InGaZnO4 (P2/m), nearest-neighbor Li_Zn–Al_Ga pair, with its cations ordered, net spin 2 μB at charge +1 and 1 μB at charge 0 by DD-r2SCAN (remark: the pair isn't bound at some charges) -> mass-weighted displacement ΔQ between the charge states (+1/0) 2.94 amu^½ Å, largest displacement of an atom between the charge states (+1/0) 0.17 Å
Si on Hf's site near the interface of monoclinic HfO2(001) on amorphous SiO2, 0.4 Å into the monoclinic HfO2 from interface 2, at a site bonded to 7 O by HSE06 (remark: one site in one model; includes a wider rearrangement of the stack; not converged with the cell's size; this method missed its lab check; includes rebonding) -> mass-weighted displacement ΔQ between the charge states (0/-2) 16.3 amu^½ Å
monoclinic ZrO2 (P21/c), interstitial O, net spin 1 μB at charge -1 and 0 μB at charge -2 by HSE06 (remark: one charge is never the lowest (negative U)) -> mass-weighted displacement ΔQ between the charge states (-1/-2) 3.56 amu^½ Å, largest displacement of an atom between the charge states (-1/-2) 0.39 Å
monoclinic HfO2 (P2_1/c), nearest-neighbor Va_O–N_O pair, on the O site with 3 Hf neighbours at a mean 2.08 Å and the O site with 3 Hf neighbours at a mean 2.08 Å, net spin 1 μB at charge +2 and 0 μB at charge +1, in a metastable form at charge +1 by r2SCAN (remark: one charge is never the lowest (negative U)) -> mass-weighted displacement ΔQ between the charge states (+2/+1) 2.95 amu^½ Å, largest displacement of an atom between the charge states (+2/+1) 0.14 Å